We ran PET-OMat-S+D3(BJ) (machine-learned potential) on RbCdP (P4/nmm) and found that its bulk modulus B is 29 GPa.

We ran DFT (PBEsol) on ZnHfBi (P4/nmm) and found that its bulk modulus B is 77 GPa.

We ran SevenNet-0 (machine-learned potential) on VGa₃ (I4/mmm) and found that its bulk modulus B is 115 GPa.

We ran rVV10 on LuScS₂BrCl (Pmm2) and found that its bulk modulus B is 31 GPa.

When MoTaS₂Se₂ (P6̄m2) is calculated with r2SCAN+D3(BJ), the bulk modulus B is 54 GPa.

We ran r2SCAN meta-GGA on Mg₇In (Fm3̄m) and found that its bulk modulus B is 42 GPa.

When CsKRb₂Li₄Te₄ (I4mm) is calculated with PET-OMAD-S (machine-learned potential), the bulk modulus B is 18 GPa.

We ran r2SCAN+D3(BJ) on TiVTaS₆ (P3m1) and found that its bulk modulus B is 47 GPa.

When LuLaC2 (R-3m) is calculated with DFT (PBEsol), the bulk modulus B is 110 GPa.

We ran MACE-MPA-0 (machine-learned potential) on BaSrAl₄O₈ (P3̄1m) and found that its bulk modulus B is 94 GPa.

We ran HSE06 hybrid DFT on HfNb₃P₄ (Pm3̄m) and found that its bulk modulus B is 179 GPa.

We ran PET-OMat-S (machine-learned potential) on TiW₃CN₃ (Pmm2) and found that its bulk modulus B is 344 GPa.

We ran DFT (PBEsol) on Ni2AuPb (P4/mmm) and found that its bulk modulus B is 152 GPa.

When Rb₂K₂Na₄Se₃S (I4mm) is calculated with SevenNet-0 (machine-learned potential), the bulk modulus B is 19 GPa.

We ran DFT (PBEsol) on CaTiPd₂ (P4/mmm) and found that its bulk modulus B is 96 GPa.

We ran HSE06 hybrid DFT on Ta3W2Mo (P4/mmm) and found that its bulk modulus B is 253 GPa.

We ran PET-OMAD-S+D3(BJ) (machine-learned potential) on Mg₂SeBr₂ (P3̄m1) and found that its bulk modulus B is 34 GPa.

When lanthanum scandate (P6̄m2) is calculated with SOGGA, the bulk modulus B is 117 GPa.

When silicon carbide (Pnnm) is calculated with DFT (PBEsol), the bulk modulus B is 206 GPa. When SiC (β, F-43m) is measured, the bulk modulus is 220 GPa.

When Sc₂HfO₅ (Cmcm) is calculated with DFT (PBEsol), the bulk modulus B is 167 GPa.

When ZnBiS₂Cl (C2/m) is calculated with DFT (PBEsol), the bulk modulus B is 55 GPa.

When CsAgSnCl₆ (P312) is calculated with DFT (PBEsol), the bulk modulus B is 14 GPa.

When Fe₂SiGe (P4/mmm) is calculated with PET-OMat-S (machine-learned potential), the bulk modulus B is 211 GPa.

We ran PET-OMat-S (machine-learned potential) on Pb₄AsSbBr₂ (P2/m) and found that its bulk modulus B is 33 GPa.

When MgZnPbSnS₄ (P2/m) is calculated with MACE-MPA-0 (machine-learned potential), the bulk modulus B is 66 GPa.

When SnPt₂Se₆ (P3̄m1) is calculated with HSE06+D3(BJ), the bulk modulus B is 58 GPa.

We ran MACE-MPA-0 (machine-learned potential) on NbPt₄ (I4/m) and found that its bulk modulus B is 253 GPa.

When NbMo₂ (Fmmm) is calculated with r2SCAN meta-GGA, the bulk modulus B is 240 GPa.

We ran DFT (PBEsol) on Rb₂CdGeS₄ (I4̄) and found that its bulk modulus B is 27 GPa.

We ran r2SCAN meta-GGA on Sc3In2AlN6 (P2/m) and found that its bulk modulus B is 207 GPa.

We ran HSE06+D3(BJ) on NbPtS₂Se₂ (P3̄m1) and found that its bulk modulus B is 55 GPa.

We ran DFT (PBEsol) on Mg2YPt2 (I4/mmm) and found that its bulk modulus B is 99 GPa.